Calculated properties

When monoclinic La2Mo2Si2C in C2/m is calculated with r2SCAN, the interband ε2 at 3 eV is 15 and the interband ε2 at 5 eV is 9.6.
When monoclinic TlSmP2Se6 in P2_1 is calculated with r²SCAN+rVV10, the mean energy of the filled selenium 4p states measured from the valence band edge is -2.51 eV.
When monoclinic PtSiSb in P2_1/c is calculated with r2SCAN, the B/G is 1.65, the longitudinal wave velocity is 5.01 km s⁻¹, the transverse elastic wave velocity vt is 2.90 km s⁻¹, the vm is 3.22 km s⁻¹, the Debye temperature (ΘD) is 355 K and the minimal lattice thermal conductivity (k_min) is 0.82 W/m-K.
We ran r²SCAN+U on ZnNiTiO(PO4)2 in Pnma and found that its electron band mass is 8.10 mₑ.
We ran r2SCAN on Na3ScSi2O7 in Pnma and found that its VB1–VB2 splitting is 0.00 eV.
We ran r2SCAN on monoclinic NaLaCl4 in C2/c and found that its r2SCAN gap without SOC is 4.59 eV.
When Zr9TiIn2 in P4/mmm is calculated with r2SCAN, the Vzz at the Ti nucleus is -2.17 ×10²¹ V/m², the η of the EFG at Ti is 0.00, the absolute value of eQV_zz/h at the titanium nucleus is 12.9 MHz, the highest nuclear quadrupole resonance frequency of titanium is 2.77 MHz, the Vzz at the In nucleus is 2.58 ×10²¹ V/m² and the η of the EFG at In is 0.00.
When monoclinic KThSb2Se6 in P2_1/c is calculated with r²SCAN+rVV10 shifted to the HSE06 gap, the calculated absorption onset energy minus bandgap is 0.39 eV, the lowest photon energy with direct absorption coefficient α_dir ≥ 10 μm⁻¹ is 1.64 eV, the α at 589 nm (direct transitions only) is 16 per μm and the η_max of an ideal 0.5 μm thick solar cell (direct transitions only) is 21.4 %.
When trigonal Ba3Yb2MoO9 in P-3m1 is calculated with r2SCAN, the formation energy is -3.1 eV/atom.
When tetragonal Sc3Cu2 in P4/mbm is calculated with r2SCAN, the magnetic moment per atom is 0.3 μ_B/atom.
When tetragonal ordered VW0.2Mo0.8 in P4/mmm is calculated with r2SCAN, the interband ε2 at 3 eV is 22 and the interband ε2 at 5 eV is 17.
When ZrNiSiP in P4/nmm is calculated with r2SCAN, the Vzz at the Zr nucleus is -0.42 ×10²¹ V/m², the η of the EFG at Zr is 0.00, the absolute value of eQV_zz/h at the zirconium nucleus is 1.77 MHz, the highest nuclear quadrupole resonance frequency of zirconium is 0.530 MHz, the Vzz at the Ni nucleus is 2.94 ×10²¹ V/m² and the η of the EFG at Ni is 0.00.
We ran r2SCAN on orthorhombic Ca3Ga4 in Immm and found that its average QTAIM atomic volume of Ca is 15.8 Å3 and its average QTAIM atomic volume of Ga is 31.4 Å3.
We ran r2SCAN on tetragonal MnAgZn4 in P4/mmm and found that its average QTAIM atomic volume of Mn is 13.2 Å3, its average QTAIM atomic volume of Ag is 17.3 Å3 and its average QTAIM atomic volume of Zn is 14.3 Å3.
We ran r2SCAN on hexagonal Cr2GaC in P6_3/mmc and found that its average interband dielectric loss factor ε″ over the 800–2500 nm band is 34.
When triclinic Mg2TaNb2O8 in P-1 is calculated with r2SCAN, the cohesive energy is 6.45 eV/atom, the density is 6.18 g/cm3 and the cohesive energy per atom with spin-orbit coupling (SOC) is 6.41 eV/atom.
When tetragonal Sr2AuGa4Ge3 in P-4m2 is calculated with r2SCAN, the width of the hyperbolic region is 0.10 eV and the average interband dielectric loss factor ε″ over the 800–2500 nm band is 30.
We ran r2SCAN on tetragonal SrIrGa5 in P4/mmm and found that its Sr 4d projected DOS at the Fermi level (states/eV per Sr atom) is 0.30, its Ir 5d projected DOS at the Fermi level (states/eV per Ir atom) is 0.29, its Ga 4s projected DOS at the Fermi level (states/eV per Ga atom) is 0.037 and its Ga 4p projected DOS at the Fermi level (states/eV per Ga atom) is 0.23.
We ran r2SCAN on Ba2AgGa4Si3 in P-4m2 and found that its unscreened plasma energy of the conduction electrons is 3.83 eV, its lowest bare plasma energy over all polarisations is 1.50 eV, its lowest plasmon energy ħω_pl is 12.37 eV, its plasmonic figure of merit −ε′/ε″ at 633 nm is 0.14, its solar absorptance of an opaque sample is 40 % and its daylight transmission at 10 nm thickness is 21 %.
When neodymium gallium garnet (Nd3Ga5O12) is calculated with r2SCAN, the VB1–VB2 splitting is 0.00 eV.
We ran r2SCAN on Heusler Rh2CuSn in Fm-3m and found that its Drude plasma energy ħΩ_p is 5.15 eV, its RMS Fermi velocity is 6.11 ×10⁵ m/s and its ρλ is 13.4 ×10⁻¹⁶ Ω m².
When monoclinic NiSeO4 in C2/c is calculated with r²SCAN+U, the formation energy is -0.9 eV/atom.
When orthorhombic NdOs2B2 in Fddd is calculated with r2SCAN, the Fermi-level density of states g(EF) in the presence of SOC is 0.35 per eV per atom.
We ran r2SCAN on AgScSeS in R3m and found that its modulus of elasticity in shear is 20.4 GPa, its E is 55.7 GPa, its Poisson coefficient is 0.37, its density is 4.90 g/cm3, its bulk modulus under hydrostatic loading is 67.9 GPa and its universal elastic anisotropy index is 1.9.
We ran r²SCAN+rVV10 shifted to the HSE06 gap on monoclinic NaOH in P2_1/m and found that its long-wavelength index of refraction is 1.49, its ε_inf is 2.23, its index of refraction at 589 nm is 1.51, its zero-frequency electronic birefringence Δn(0) is 0.033, its birefringence at a wavelength of 589 nm is 0.033 and its Abbe number is 50. In the lab, NaOH (orthorhombic, Cmcm) shows a refractive index of 1.457 (at 589 nm, least principal value).
When orthorhombic Mg3PdPt2 in Cmmm is calculated with r2SCAN, the reflectance (λ = 450 nm) is 60 %, the reflectance (λ = 550 nm) is 61 %, the reflectance (λ = 633 nm) is 67 % and the reflectance (λ = 650 nm) is 68 %.
We ran r2SCAN on rhombohedral Ce4CO3 in R-3m and found that its minimum cerium–oxygen bond distance d_min is 2.48 Å and its minimum cerium–carbon bond distance d_min is 2.54 Å.
When monoclinic La3Pt4Si2 in C2/m is calculated with r2SCAN, the width of the hyperbolic region is 0.00 eV and the average interband dielectric loss factor ε″ over the 800–2500 nm band is 41.
We ran r²SCAN+rVV10 on Tl3Pu2HfS6 in C2/m and found that its electron occupation of the 6s subshell per thallium atom is 1.8, its thallium 6s band centre (filled states only, Fermi level at zero) is -5.99 eV, its electron occupation of the 6p subshell per thallium atom is 0.9, its electron occupation of the 6d subshell per plutonium atom is 1.9, its electron occupation of the 5f subshell per plutonium atom is 5.5 and its plutonium 5f band centre (filled states only, Fermi level at zero) is -0.93 eV.
We ran r²SCAN+rVV10 on BaH2I in Amm2 and found that its effective electron mass in the a direction is 0.43 mₑ and its electron effective mass me* along the b direction is 0.44 mₑ.
When Fe4CoGa in P4/mmm is calculated with r2SCAN, the formation energy is -0.1 eV/atom.
We ran r²SCAN+rVV10 on TiSiTe in P4/nmm and found that its calculated SOC-corrected band gap is 0.00 eV.